Simulation summary

- frankdicksonite (BaF2), (1 1 1) face, 14.4 Å film: GGA-PBE surface energy 0.28 J/m²; vs expt.: surface energy 0.28 J/m² ((111) face, extrapolated to 0 K, cleavage or contact angle)
- VTaO5 (0 1 0) (P21/m, monoclinic), 7.4 Å film: PET-OMat-S+D3(BJ) (machine-learned potential) surface energy 0.73 J/m²
- Ru2NbTi (1 1 0) (Fm-3m, cubic), 8.8 Å film: PET-MAD-S 1.6 (machine-learned potential) surface energy 2.37 J/m²
- BaHfZn2 (P4/mmm), (110) surface, 9.9 Å film: GGA-PBE surface energy 0.63 J/m²
- MgCd2ZnS4 (P3m1), (11-20) surface, 6.0 Å film: MACE-MPA-0 (machine-learned potential) surface energy 0.38 J/m²
- rock-salt InP (1 1 0) (Fm-3m, cubic), 7.8 Å film: PET-OMAD-S (machine-learned potential) surface energy 0.74 J/m²; vs expt.: InP (F-43m): surface energy 0.86 J/m² (single crystal, (110) face, indentation bend fracture)
- HgPb3SeTe3 (0 1 0) (Amm2, orthorhombic), 6.1 Å film: MACE-MPA-0 (machine-learned potential) surface energy 0.27 J/m²
- CoNiSi4 (11-20) (R-3m, rhombohedral), 3.8 Å film: GGA-PBE surface energy 1.46 J/m²
- Cr2TiS4 (C2/m), (001) surface, 15.8 Å film: r2SCAN+rVV10 (remark: doubtful: it includes the strain energy of another functional's geometry) surface energy 1.42 J/m²
- NiSi2 (1 1 1) (Fm-3m, cubic), 9.4 Å film: SevenNet-0 (machine-learned potential) surface energy 0.80 J/m²
- ZnBeSe2 (1 1 0) (I-42d, tetragonal), 3.9 Å film: PBEsol+D3(BJ) (remark: doubtful: it includes the strain energy of another functional's geometry) surface energy 0.76 J/m²
- D022 VAl3 (I4/mmm), (100) surface, 5.7 Å film: GGA-PBE surface energy 1.89 J/m²